DFT results

When B6P5N (No. 189) is calculated with rVV10 (remark: doubtful: the cell and its end members may not have kept one structure), the energy of mixing ΔE_mix (reference states: BN and BP, both in space group P63/mmc) is 147.2 meV atom⁻¹.
When B3P2N (Cmcm) is calculated with vdW-DF3-opt1 (remark: doubtful: the cell and its end members may not have kept one structure), the energy of mixing ΔE_mix (reference states: BN and BP, both in space group P63/mmc) is 131.9 meV atom⁻¹.